Computed values

Crystal & Space group & Method & Remark & Energy of mixing from Si3N4 and Ge3N4 in the I-43d structure [meV/atom] \\
\hline
SiGe$_{2}$N$_{4}$ & I$\bar{4}$2d, #122 & r²SCAN+D3(BJ) & doubtful: it includes the strain energy of another functional's geometry & -4.069 \\
ordered Si$_{0.5}$Ge$_{2.5}$N$_{4}$ & I$\bar{4}$, #82 & r²SCAN+D3(BJ) & doubtful: it includes the strain energy of another functional's geometry & 3.548 \\